Simulation summary

BaPu(BO3)2 (R-3) by r²SCAN+U => site moments (Pu) 3.61 μB
Ba4FeGa2S6F4 (Pnma) by r²SCAN => site moments (Fe) 3.48 μB
GaPuF6 (R-3m) by r²SCAN => site moments (Pu) 4.40 μB
PaH2I2 (R-3m) by r²SCAN+rVV10 => site moments (Pa) 0.73 μB